Computed values

Ag2HgGeTe2S2 (C2, No. 5) / PBEsol+D3(BJ) (remark: doubtful: it includes the strain energy of another functional's geometry) / formation energy referenced to the I-42m phases of Ag2HgGeS4 and Ag2HgGeTe4: 5.189 meV per atom